{"formula": "Hf5ZrN4", "sg": "C2/m", "xc": "r²SCAN", "elastic constant (C46) [GPa]": -5.7}
{"formula": "Sc2Te3", "sg": "Fdd2", "xc": "r2SCAN+rVV10", "elastic constant (C44) [GPa]": 30.2, "elastic constant (C55) [GPa]": 19.8, "elastic constant (C66) [GPa]": 36.1}
{"formula": "InSb3Se6", "sg": "P21/m", "xc": "r2SCAN+rVV10", "elastic constant (C46) [GPa]": 2.4}
{"formula": "Ag2TiF8", "sg": "P-3m1", "xc": "r²SCAN", "remark": "elastically unstable", "elastic constant (C11) [GPa]": 72.1, "elastic constant (C12) [GPa]": 120, "elastic constant (C13) [GPa]": 34.6, "elastic constant (C33) [GPa]": 220, "elastic constant (C44) [GPa]": 11.8, "elastic constant (C14) [GPa]": 0.8}